We ran PBEsol on orthorhombic Fe$_4$Se$_3$F$_5$ [Cmcm] (remark: not the ground state) and found that its near-Fermi-level density of states (DOS, window half-width ≈ 0.4 eV) is 0.801 states/eV per atom, its spin polarization near the Fermi level is -55.71 % and its maximum site-projected spin moment is 3.360 μB. We ran r2SCAN on orthorhombic NbTiN$_2$ [Imma] (using the ZrNbN$_2$ cell parameters) and found that its near-Fermi-level density of states (DOS, window half-width ≈ 0.4 eV) is 0.517 states/eV per atom. We ran rSCAN on Nb3AlC2 [P63/mmc] and found that its near-Fermi-level density of states (DOS, window half-width ≈ 0.4 eV) is 0.270 states/eV per atom. When monoclinic ordered Hf$_{0.5}$Zr$_{0.5}$N [C2/m] (C2/m configuration) is calculated with PBEsol, the near-Fermi-level density of states (DOS, window half-width ≈ 0.4 eV) is 0.307 states/eV per atom and the ΔE vs. C2 order is -0.171 meV per atom. We ran GFN1-xTB (tight binding) on MgTi2O4 [Fd-3m] (-0.8% biaxial strain in the (001) plane) and found that its near-Fermi-level density of states (DOS, window half-width ≈ 0.4 eV) is 0.939 states/eV per atom, its energy difference ΔE with respect to the unstrained lattice is 0.205 meV per atom and its mean biaxial stress (tension positive) is -0.624 GPa. We ran PBE on monoclinic Ti$_2$Hf$_4$C$_3$N$_3$ [Pm] and found that its near-Fermi-level density of states (DOS, window half-width ≈ 0.4 eV) is 0.272 states/eV per atom. When rhombohedral NbZr$_7$C$_4$ [R3m] (using the Ti$_7$NbC$_4$ cell parameters) is calculated with PBE, the near-Fermi-level density of states (DOS, window half-width ≈ 0.4 eV) is 0.508 states/eV per atom. We ran LAK on GaBNAs [P3m1] and found that its near-Fermi-level density of states (DOS, window half-width ≈ 0.4 eV) is 0.244 states/eV per atom. When monoclinic Ti$_3$Hf$_4$N$_7$ [C2/m] (under uniaxial strain of -1% in the [010] direction) is calculated with LDA, the near-Fermi-level density of states (DOS, window half-width ≈ 0.4 eV) is 0.365 states/eV per atom. We ran PBEsol on trigonal Sn$_6$C [P$\bar{3}$1c] (remark: doubtful) and found that its near-Fermi-level density of states (DOS, window half-width ≈ 0.4 eV) is 0.494 states/eV per atom. We ran rSCAN on MnFe2 [C2/m] (-2.25% uniaxial strain along [100]) (remark: doubtful) and found that its near-Fermi-level density of states (DOS, window half-width ≈ 0.4 eV) is 0.868 states/eV per atom and its maximum site-projected spin moment is 2.171 μB. When orthorhombic Ni$_2$CoMn [Pmmm] (uniaxial [100] strain of +1%, laterally clamped) is calculated with PBEsol, the near-Fermi-level density of states (DOS, window half-width ≈ 0.4 eV) is 1.270 states/eV per atom, the maximum site-projected spin moment is 2.784 μB, the energy difference ΔE with respect to the unstrained lattice is 1.181 meV per atom and the uniaxial stress (tension positive) is 3.563 GPa. When hexagonal SbB$_2$N$_3$ [P$\bar{6}$m2] is calculated with rev-vdW-DF2, the near-Fermi-level density of states (DOS, window half-width ≈ 0.4 eV) is 0.203 states/eV per atom. We ran PW91 on W2Ta2S3Se5 [P3m1] and found that its near-Fermi-level density of states (DOS, window half-width ≈ 0.4 eV) is 0.360 states/eV per atom. When tetragonal ZrWO$_4$ [P4/mmm] is calculated with PBEsol, the near-Fermi-level density of states (DOS, window half-width ≈ 0.4 eV) is 0.559 states/eV per atom. When rhombohedral Nb$_5$ZrC$_6$ [R32] (P = 3 GPa) is calculated with LDA (remark: doubtful: the average over energy may be far from the value at the Fermi level itself, and can even change the other way), the near-Fermi-level density of states (DOS, window half-width ≈ 0.4 eV) is 0.735 states/eV per atom. We ran PBE on orthorhombic Al$_8$CuRh$_2$Ti [Cmmm] (under uniaxial strain of -1.5% in the [001] direction) and found that its near-Fermi-level density of states (DOS, window half-width ≈ 0.4 eV) is 0.393 states/eV per atom, its energy difference ΔE with respect to the unstrained lattice is 2.530 meV per atom and its uniaxial stress (tension positive) is -2.870 GPa. We ran revPBE on monoclinic Ti$_5$S$_8$ [C2/m] (under biaxial strain of +1.2% in the (001) plane) and found that its near-Fermi-level density of states (DOS, window half-width ≈ 0.4 eV) is 0.605 states/eV per atom. We ran r²SCAN+rVV10 on orthorhombic VTi$_2$WS$_8$ [Cmm2] and found that its near-Fermi-level density of states (DOS, window half-width ≈ 0.4 eV) is 0.602 states/eV per atom. When trigonal Pb$_4$Sn$_2$C$_3$Ge$_3$ [P3m1] is calculated with SCAN, the near-Fermi-level density of states (DOS, window half-width ≈ 0.4 eV) is 0.305 states/eV per atom. We ran PBE on orthorhombic NbTi$_2$Hf$_3$N$_6$ [Amm2] and found that its near-Fermi-level density of states (DOS, window half-width ≈ 0.4 eV) is 0.353 states/eV per atom. We ran PBEsol on tetragonal CdMnBa$_2$O$_4$ [P4/mmm] (under biaxial strain of -1.2% in the (001) plane) and found that its near-Fermi-level density of states (DOS, window half-width ≈ 0.4 eV) is 0.132 states/eV per atom, its maximum site-projected spin moment is 2.279 μB and its mean biaxial stress (tension positive) is -2.433 GPa. We ran PBEsol on hexagonal ordered Fe$_2$Si$_{0.25}$Ge$_{0.75}$ [P$\bar{6}$m2] (P = 2.5 GPa) and found that its near-Fermi-level density of states (DOS, window half-width ≈ 0.4 eV) is 1.067 states/eV per atom, its spin polarization near the Fermi level is -40.41 % and its maximum site-projected spin moment is 2.178 μB. We ran PBE on hexagonal ReMoS$_3$Se [P$\bar{6}$m2] (under biaxial strain of +1% in the (0001) plane) and found that its near-Fermi-level density of states (DOS, window half-width ≈ 0.4 eV) is 0.428 states/eV per atom.